Calculated properties

formula, symmetry, case, experimental value, functional, remark, result
AgPdRhO4, Imma, at a temperature of 300 K, -, DFT (r2SCAN), -, upper cut-off frequency enclosing 50% of the integrated spectral thermal conductivity κ(ω) 73 1/cm; upper cut-off frequency enclosing 90% of the integrated spectral thermal conductivity κ(ω) 282 1/cm
CoUO4, Imma, -, -, r2SCAN+U, -, Co-site μ_spin magnitude (incl. SOC) 2.56 μ_B
BaC2O2N2, R-3c, at a temperature of 300 K, -, DFT (r2SCAN), -, median free path of the heat carriers 19 nm; median group velocity of heat-carrying phonons 2.2 km s⁻¹; median relaxation time τ of the heat carriers 6.4 ps
Ba2LaAg5Se6, C2/m, -, -, HSE06 + SOC, -, "Seebeck coefficient α (undoped, direction of maximum σ, T = 900 K) -406 μV K⁻¹; thermopower S at 900 K (undoped, direction of second-highest electrical conductivity) -714 μV K⁻¹; undoped Seebeck coefficient along the third-best conducting direction at 900 K 599 μV K⁻¹"
SrTaAsO6, P312, holes, -, r2SCAN + SOC, "The holes are so heavy that they may hop rather than move in bands, which the calculation assumes", Seebeck coefficient S at T = 900 K and doping concentration 1e+18 cm⁻³ 885 μV K⁻¹; Seebeck coefficient S at T = 900 K and doping concentration 1e+19 cm⁻³ 687 μV K⁻¹; Seebeck coefficient S at T = 900 K and doping concentration 1e+20 cm⁻³ 488 μV K⁻¹; Seebeck coefficient S at T = 900 K and doping concentration 1e+21 cm⁻³ 290 μV K⁻¹
SrCa2Se3, P-3m1, at a temperature of 600 K, -, r2SCAN+rVV10, -, size of cubic forces relative to harmonic forces in per cent for classical thermal motion 26; Γ_4ph as a percentage of Γ_total for heat-carrying phonons 20; Wigner coherence term as a percentage of total κL 5
Mg4Se3S, Pmn21, at 300 K, -, r2SCAN+rVV10, -, frequency at 50% cumulative lattice thermal conductivity for 100 nm grains 62 1/cm; frequency at 90% cumulative lattice thermal conductivity for 100 nm grains 120 1/cm
ordered AlSb0.5P0.5, P-4m2, -, -, r2SCAN+rVV10, -, phonon free energy at 50 K 46 meV/atom; phonon free energy at 100 K 43 meV/atom; phonon free energy at 200 K 29 meV/atom; phonon free energy at 298 K 6 meV/atom; phonon free energy at 600 K -104 meV/atom; phonon free energy at 1000 K -309 meV/atom
Ag3Ga2AlSe6, I-4, -, -, DFT (r2SCAN), -, one-dimensional rms displacement of Ag atoms at 298 K 0.181 Å; one-dimensional rms displacement of Ga atoms at 298 K 0.114 Å; one-dimensional rms displacement of Al atoms at 298 K 0.112 Å; one-dimensional rms displacement of Se atoms at 298 K 0.123 Å
BaZrO3, Imma, -, BaZrO3 (Pm-3m): electronic permittivity 4, hybrid DFT (HSE06), -, electronic dielectric constant 4.24; n 2.06; birefringence Δn 0.001; optical reflectivity at photon energies below Eg 0.120; electronic part of the polarisability (αel) 9.22 Å³ per formula unit
IrSn4, P3121, at a temperature of 300 K, -, DFT (r2SCAN), -, median free path of the heat carriers 75 nm; median group velocity of heat-carrying phonons 2.1 km s⁻¹; median relaxation time τ of the heat carriers 27 ps
Zr4C3O, Cmmm, -, -, DFT (r2SCAN), -, median phonon energy weighted by contribution to the resistivity at 77 K 22 meV